Simulation summary

Calculations on As2 Ga1 K1 Rb2 (Ibam, orthorhombic) with r²SCAN+rVV10 yield a zz component of the As electric-field-gradient tensor in its principal axis system of -16.2 ×10²¹ V/m², an asymmetry parameter of the electric field gradient at As of 0.24, a magnitude of the As quadrupole coupling constant of 122 MHz and a position of the highest-frequency peak in the arsenic NQR spectrum of 61.4 MHz.